monoclinic Ni3Sn2Sb2 (space group C2/m, No. 12), (001) plane strained biaxially by -1% | DFT-r2SCAN | density of states within about 0.2 eV of the Fermi level: 0.389 states/eV per atom | energy relative to the unstrained cell: 1.961 meV/atom | mean in-plane stress, positive in tension: -1.766 GPa
tetragonal Sr2SnNbO6 (space group P4/mmm, No. 123) | DFT-PBE | density of states within about 0.2 eV of the Fermi level: 0.302 states/eV per atom
hexagonal Mg6LuSc (space group P-6m2, No. 187) | r2SCAN+rVV10 | density of states within about 0.2 eV of the Fermi level: 0.804 states/eV per atom
tetragonal Ti2CoCu (space group P4/mmm, No. 123) | DFT-PBEsol | density of states within about 0.2 eV of the Fermi level: 1.266 states/eV per atom | mean Fermi velocity: 2.339 10⁵ m/s | spin polarisation near the Fermi level: 0.56 %
Ba3PbO (space group Pm-3m), on the lattice of Sr3PbO | DFT-PBEsol | density of states within about 0.2 eV of the Fermi level: 0.231 states/eV per atom | shear modulus (Hill average): 39.64 GPa | Young's modulus (Hill average): 102.3 GPa | elastic constant C12: 46.82 GPa | elastic constant C44: 33.04 GPa | Poisson's ratio (Hill average): 0.291
FeCo3Ni3Ge (space group P4mm), -3.6% uniaxial strain along [100] | DFT-PBEsol | density of states within about 0.2 eV of the Fermi level: 0.945 states/eV per atom | spin polarisation near the Fermi level: -35.38 % | largest spin moment on one atom: 2.499 μB | energy relative to the unstrained cell: 5.936 meV/atom | uniaxial stress, positive in tension: -4.723 GPa
cubic LiGa3 (space group Pm-3m, No. 221) | WC | density of states within about 0.2 eV of the Fermi level: 0.354 states/eV per atom
hexagonal Be3In (space group P-6m2, No. 187) | revPBE | density of states within about 0.2 eV of the Fermi level: 0.292 states/eV per atom | mean Fermi velocity: 7.952 10⁵ m/s